Computed values

| Formula | Symmetry | System | Functional | Remark | Result |
|---|---|---|---|---|---|
| Pd5 Sn2 | Ibam, #72 | - | DFT-PBEsol | - | ΔH_f -0.5 eV atom⁻¹ |
| WVS3Se | Imm2 | - | rVV10 | - | electronic DOS in a window of about ±0.4 eV centered on the Fermi energy 0.234 states/eV per atom; electron spin polarization in an energy window around E_F -27.83 %; max. atomic spin moment m_s 0.856 μB |
| Nb3CN2 | P-6m2 | P substituting for N (site 2 of 3), 1 in 16 | OFR2 | doubtful: it includes the strain energy of another functional's geometry | substitution energy E_sub 2.9 eV |
| Au2 Pd1 Sn6 | C2/m, #12 | - | DFT-PBEsol | - | V/N 26 Å³ per atom |
| Mg3ZnIn | C2/m | neutral Mg vacancy (next to 1 In, 7 Mg and 5 Zn), 30-atom cell, from the pure elements | SCAN+rVV10 | doubtful: it includes the strain energy of another functional's geometry | E_form 0.8 eV |
| Cr1 N2 W1 | Cm, #8 | chromium-site iron, 1 in 8 | DFT-HSE06 | - | total spin moment m_s of the cell 0.853 μB; max. atomic spin moment m_s 3.379 μB |
| K1 N3 | R3̄m, #166 | (112̄0) surface plane, 8.3 Å film | DFT-r2SCAN | - | γ_surf 0.2 J m-2 |
| Ca3 Cu1 Rh1 | Pmmn, #59 | (001) surface plane, 12.9 Å film | DFT-r2SCAN | - | WF 3.2 eV |
| Hf1 Mo1 N1 | P4/nmm, #129 | (110) surface plane, 9.0 Å film | r²SCAN+rVV10+SOC | - | γ_surf 2.5 J m-2 |
| ThOPo | P4/nmm | sheet, 2 layers | rVV10 | - | electron effective mass 0.29 m₀ |
| Ga7N2P2As3 | P1 | C substituting for N (site 2 of 2), 1 in 4 | DFT-r2SCAN | doubtful | substitution energy E_sub 1.7 eV |
| HfZr4Se7Te3 | P3m1 | - | r²SCAN+D3(BJ) | - | a 3.828 Å; length of lattice vector c 31.97 Å |
| Ca2 Rh1 Zn3 | R3̄m, #166 | neutral rhodium vacancy defect, 24-atom cell, from the pure elements | LAK | doubtful: it includes the strain energy of another functional's geometry | E_form 2.1 eV |
| Hf2 S1 Se7 Ta2 | P3m1, #156 | neutral hafnium vacancy defect (site 1 of 2), 36-atom cell, from the pure elements | HSE06+D3(BJ) | doubtful: it includes the strain energy of another functional's geometry | E_form 7.9 eV |
| Al3 Ga2 Zr1 | C2/c, #15 | (001) surface plane, 7.8 Å film | DFT-r2SCAN | - | γ_surf 0.8 J m-2 |
| Mn1 O5 Se2 | C2/c, #15 | (001) surface plane, 12.7 Å film | HISS | - | max. atomic spin moment m_s 4.488 μB |